First-principles data

Within WC, AgCo2Y (P4/mmm) is found to have a magnetization M of 0.4 μB per atom.

GaCe3N (Pm-3m) was studied in PBEsol+SOC, where its magnetization M equals 0.3 μB per atom.

Within DFT-LDA, Ni4Mn (I4/m) is found to have a magnetization M of 1.0 μB per atom. As measured, Ni0.8Mn0.2 (alloy) has a saturation moment per atom of 0.43 μB (96 K, at elevated temperature, not extrapolated to 0 K, magnetization).

Within vdW-DF-cx, Li2CrOBr5 (Cm) is found to have a magnetization M of 0.1 μB per atom.

Within r2SCAN meta-GGA, TlNi2Fe2 (R-3m) is found to have a magnetization M of 1.4 μB per atom.

Pt9NiMn2 (P-3m1) (+2.4% (0001) biaxial strain) was studied in WC, where its magnetization M equals 0.8 μB per atom.

FeInF6 (P-1) was studied in MS1, where its magnetization M equals 0.0 μB per atom.

Within AM05+SOC, MnPdLaGe2 (I-4m2) is found to have a magnetization M of 0.8 μB per atom.

AlCo3Mn2 (Cmmm) (+2.25% (100) biaxial strain) was studied in DFT (PBEsol), where its magnetization M equals 1.3 μB per atom.

Within r2SCAN meta-GGA, TiCoGe (P-62m) (+3.6% biaxial strain in the (0001) plane, other dimensions held) (remark: doubtful: the cells may be in different spin or electronic states, so their differences needn't come from the stated change) is found to have a magnetization M of 0.4 μB per atom.

AgCo2Zr2 (Immm) was studied in optB88-vdW+SOC, where its magnetization M equals 0.1 μB per atom.

Within DFT (PBEsol), Cu2CoSc3 (P2/m) is found to have a magnetization M of 0.0 μB per atom.